Computed values

3C-Ag; PBE+D4 (remark: doubtful: the k-mesh, or the interpolation on it, may be too coarse); density of states within about 0.4 eV of the Fermi level: 0.314 states/eV per atom
W$_3$Te$_5$Se, freestanding sheet; r²SCAN (remark: doubtful: the cell and its end members may not have kept one structure); energy of mixing from WTe2 and WSe2 as such sheets: 8.131 meV/atom
Li2BaTa2O7 (I4/mmm), neutral Li vacancy, 24-atom cell, from the pure elements; rSCAN (remark: doubtful: it includes the strain energy of another functional's geometry); defect formation energy: 5.40 eV
InGa2P2Sb (P3m1), neutral Sb vacancy, 24-atom cell, from the pure elements; MACE-MPA-0 (machine-learned potential); defect formation energy: -0.03 eV